{"formula": "Sr4SeTe2S", "sg": "Cmmm", "xc": "HSE06", "density [g/cm³]": 4.435, "avg. NN distance r_NN [angstrom]": 3.202, "a-axis length [angstrom]": 9.122, "unit cell dimension b [angstrom]": 12.90, "length of lattice vector c [angstrom]": 4.560, "average distance between Te and its 6 nearest neighbours [angstrom]": 3.225}
{"formula": "Ru3As2P10", "sg": "P1", "xc": "HSE06", "density [g/cm³]": 5.302, "avg. NN distance r_NN [angstrom]": 2.225, "a-axis length [angstrom]": 4.742, "unit cell dimension b [angstrom]": 7.239, "length of lattice vector c [angstrom]": 7.602, "average distance between P and its 4 nearest neighbours [angstrom]": 2.289}